First-principles data

## trigonal Mg₃Sb₂
DFT (PBEsol) results
calculated ε(lowest unoccupied) − ε(highest occupied): 0.099 eV